Calculated properties

compound, space group, functional, result
Mn-Rh-Al compound MnRh₄Al₃, #139, r2SCAN+SOC, μ_orb of Mn (spins ∥ c) 0.019 μB; μ_orb of Rh (spins ∥ c) 0.004 μB; orbital contribution to the Mn magnetic moment with spins oriented along the a axis 0.017 μB; orbital contribution to the Rh magnetic moment with spins oriented along the a axis 0.004 μB
Cr2VSe4, C2/m, r2SCAN+SOC, Cr orbital moment for magnetization along [0.08 1 −0.99] 0.004 μB; V orbital moment for magnetization along [0.08 1 −0.99] -0.010 μB; Cr orbital moment for magnetization along [−0.17 1 0.09] 0.004 μB; V orbital moment for magnetization along [−0.17 1 0.09] -0.013 μB
Fe-Rh-Pt compound Fe₂RhPt, #139, r2SCAN+SOC, μ_orb of Fe (spins ∥ c) 0.064 μB; orbital contribution to the Fe magnetic moment with spins oriented along the a axis 0.058 μB
Ti-Nb-In compound Ti₄Nb₂In, #12, r2SCAN+SOC, Nb orbital moment for magnetization along [0.02 0 1] -0.010 μB; In orbital moment for magnetization along [0.02 0 1] -0.003 μB
K2MnGeTe4, I-42m, r2SCAN+SOC, μ_orb of Mn (spins ∥ c) 0.023 μB; orbital contribution to the Mn magnetic moment with spins oriented along the a axis 0.027 μB
chromium vanadium telluride CrV₂Te₆, #12, r2SCAN+SOC, Cr orbital moment for magnetization along [0.55 0 1] 0.016 μB; V orbital moment for magnetization along [0.55 0 1] -0.022 μB; μ_orb of Cr (spins ∥ b) 0.025 μB; μ_orb of V (spins ∥ b) -0.007 μB
Sc-Fe compound Sc₂Fe, #139, r2SCAN+SOC, μ_orb of Fe (spins ∥ [1 1̄ 0]) 0.011 μB; μ_orb of Fe (spins ∥ c) 0.007 μB
barium manganese phosphide BaMn₂P₂, #139, r2SCAN+SOC, μ_orb of Mn (spins ∥ c) 0.007 μB; orbital contribution to the Mn magnetic moment with spins oriented along the a axis 0.007 μB
vanadium iron germanide V₂Fe₃Ge, #194, r2SCAN+SOC, μ_orb of Fe (spins ∥ c) 0.044 μB; orbital contribution to the Fe magnetic moment with spins oriented along the a axis 0.046 μB
Fe-Rh-Pt compound Fe₃Rh₃Pt₂, #47, r2SCAN+SOC, orbital contribution to the Pt magnetic moment with spins oriented along the a axis 0.000 μB; μ_orb of Pt (spins ∥ b) -0.002 μB
cesium lead manganese chloride Cs₂PbMnCl₆, #225, r2SCAN+SOC, μ_orb of Mn (spins ∥ [1 1 1̄]) 0.007 μB; μ_orb of Mn (spins ∥ [1 1̄ 0]) 0.007 μB
iron titanium oxide Fe₂TiO₅, #63, r2SCAN+SOC, μ_orb of Fe (spins ∥ c) 0.016 μB; Fe orbital moment for magnetization along [−0.86 1 0] 0.016 μB
Co-Rh compound Co₃Rh, #194, r2SCAN+SOC, μ_orb of Rh (spins ∥ c) 0.059 μB; orbital contribution to the Rh magnetic moment with spins oriented along the a axis 0.058 μB
iron platinum selenide FePtSe₄, #12, r2SCAN+SOC, Fe orbital moment for magnetization along [−0.02 −0.08 1] 0.102 μB; Fe orbital moment for magnetization along [0.93 0.15 1] 0.069 μB
Ti-Cr-Co compound TiCr₂Co₉, #160, r2SCAN+SOC, orbital contribution to the Ti magnetic moment with spins oriented along the a axis -0.017 μB
MoCrP, Pnma, r2SCAN+SOC, μ_orb of Cr (spins ∥ b) 0.015 μB; orbital contribution to the Cr magnetic moment with spins oriented along the a axis 0.013 μB
Ni-Rh-Pt compound Ni₂Rh₅Pt₂, #12, r2SCAN+SOC, μ_orb of Pt (spins ∥ b) 0.055 μB; Ni orbital moment for magnetization along [1 0 0.83] 0.050 μB; Pt orbital moment for magnetization along [1 0 0.83] 0.078 μB
Ti-V-Ni compound Ti₂VNi, #123, r2SCAN+SOC, μ_orb of Ni (spins ∥ c) 0.007 μB; orbital contribution to the Ni magnetic moment with spins oriented along the a axis 0.010 μB
BaCrF4, C2/m, r2SCAN+SOC, Cr orbital moment for magnetization along [1 0 −0.72] -0.031 μB; μ_orb of Cr (spins ∥ b) -0.010 μB
CrRu2Ir5, Fmm2, r2SCAN+SOC, μ_orb of Ru (spins ∥ c) 0.024 μB; orbital contribution to the Ru magnetic moment with spins oriented along the a axis 0.023 μB
Mn-Pd-Sn compound Mn₂Pd₈Sn, #12, r2SCAN+SOC, μ_orb of Mn (spins ∥ b) 0.017 μB; Mn orbital moment for magnetization along [0.01 0 1] 0.017 μB
MgCr2O4, Cmcm, r2SCAN+SOC, Cr orbital moment for magnetization along [0.57 1 0] -0.022 μB
Sc-Fe-Cu compound Sc₄FeCu, #123, r2SCAN+SOC, μ_orb of Fe (spins ∥ c) 0.053 μB; orbital contribution to the Fe magnetic moment with spins oriented along the a axis 0.057 μB
double perovskite Ba₂CaIrO₆, -, r2SCAN+SOC, μ_orb of Ir (spins ∥ c) -0.022 μB; μ_orb of O (spins ∥ c) 0.011 μB; orbital contribution to the Ir magnetic moment with spins oriented along the a axis -0.019 μB; orbital contribution to the O magnetic moment with spins oriented along the a axis 0.010 μB